Simulation summary

Formula & Space group & Case & Functional & Result & experimental value \\
\hline
Li₂MnWO₆ & R3 & - & r²SCAN & density ρ 5.73 g/cc; E_coh 5.40 eV/atom & - \\
SrGaCl₃ & R3c & - & r²SCAN+rVV10 & density ρ 2.82 g/cc; energy above the lowest-energy combination of other phases 157 meV per atom; E_coh 3.77 eV/atom & - \\
CsNbO₂F₂ & P31m & - & r²SCAN & density ρ 4.49 g/cc; energy above the lowest-energy combination of other phases -25 meV per atom; E_coh 5.56 eV/atom & - \\
spinel CdIn2Se4 & Fd-3m & - & r²SCAN+rVV10 & density ρ 5.92 g/cc; energy above the lowest-energy combination of other phases -21 meV per atom; E_coh 3.20 eV/atom & CdIn2Se4 (tetragonal pseudocubic, P-42m): density 5.54 g/cm³ \\
LiMg₂In₃ & Pmma & - & GGA-PBEsol & density ρ 5.15 g/cc; density of states at the Fermi level 0.34 per eV per atom & - \\
BC₆N & P222₁ & - & r²SCAN+D4 & density ρ 3.51 g/cc; energy above the lowest-energy combination of other phases 321 meV per atom & - \\
Li2NbSbO6 & R3 & - & r²SCAN & density ρ 4.79 g/cc; E_coh 5.16 eV/atom & - \\
Nb₂FeH₂ & I4/mmm & - & r²SCAN & density ρ 7.57 g/cc; energy above the lowest-energy combination of other phases 89 meV per atom; E_coh 4.58 eV/atom; density of states at the Fermi level 0.46 per eV per atom & - \\
K2PdTe2 & Immm & - & r²SCAN+rVV10 & density ρ 4.58 g/cc; energy above the lowest-energy combination of other phases -32 meV per atom; E_coh 3.19 eV/atom & - \\
K₃CuAu₂As₂ & C2/m & - & r²SCAN+rVV10 & density ρ 5.88 g/cc; energy above the lowest-energy combination of other phases -7 meV per atom; E_coh 3.08 eV/atom & - \\
Li2ZnSnS4 & Pc & - & r²SCAN+rVV10 & density ρ 3.21 g/cc; energy above the lowest-energy combination of other phases -5 meV per atom; E_coh 3.64 eV/atom & Li2ZnSnS4 (phase not stated): density 3.173 g/cm³ (calculated from X-ray cell) \\
Ag₃Pt₂(CN)₇ & P1 & spin-paired calculation & r²SCAN & density ρ 3.33 g/cc; E_coh 5.29 eV/atom & - \\
Li₄OBr₂ & P-6 & - & r²SCAN+rVV10 & density ρ 2.75 g/cc; energy above the lowest-energy combination of other phases 117 meV per atom; E_coh 3.49 eV/atom & - \\
ThSnCl₈ & C2 & - & r²SCAN+rVV10 & density ρ 4.01 g/cc; E_coh 3.85 eV/atom & - \\
calcium wolframate (CaWO₄) & I4₁/a & - & r²SCAN & density ρ 6.14 g/cc; energy above the lowest-energy combination of other phases -135 meV per atom; E_coh 6.44 eV/atom & density 6 g/cm³ (scheelite, specific gravity of mineral) \\
Sc₂TlN & P6₃/mmc & - & r²SCAN & density ρ 7.41 g/cc; energy above the lowest-energy combination of other phases 31 meV per atom; E_coh 5.00 eV/atom; density of states at the Fermi level 0.53 per eV per atom & - \\
thallous thiocyanate (TlSCN) & Pbcm & - & r²SCAN & density ρ 5.02 g/cc; energy above the lowest-energy combination of other phases 165 meV per atom; E_coh 4.37 eV/atom & density 4.96 g/cm³ \\
Sr₂CaCu₂ & R-3m & - & r²SCAN+rVV10 & density ρ 3.38 g/cc; E_coh 2.89 eV/atom; density of states at the Fermi level 0.674 per eV per atom & - \\
YTiO₂N & P6₃/mmc & - & r²SCAN+rVV10 & density ρ 4.87 g/cc; E_coh 7.02 eV/atom & - \\
ZnGa₃As₄ & P-43m & - & r²SCAN & density ρ 5.28 g/cc; energy above the lowest-energy combination of other phases 51 meV per atom; E_coh 3.03 eV/atom; density of states at the Fermi level 0.33 per eV per atom & - \\
TlPbSCl & Cmcm & - & r²SCAN+rVV10 & density ρ 7.14 g/cc; energy above the lowest-energy combination of other phases 37 meV per atom; E_coh 3.37 eV/atom & - \\
Lu₂BiThO₄ & P4/mmm & - & r²SCAN+rVV10 & density ρ 10.24 g/cc; energy above the lowest-energy combination of other phases 36 meV per atom; E_coh 7.06 eV/atom; density of states at the Fermi level 0.07 per eV per atom & - \\
Cu₂GeTe₂ & P-3m1 & - & r²SCAN & density ρ 6.85 g/cc; energy above the lowest-energy combination of other phases 149 meV per atom; E_coh 3.20 eV/atom & - \\
LiRa₃Au & P-6m2 & - & r²SCAN & density ρ 5.94 g/cc; E_coh 2.18 eV/atom; density of states at the Fermi level 0.44 per eV per atom & - \\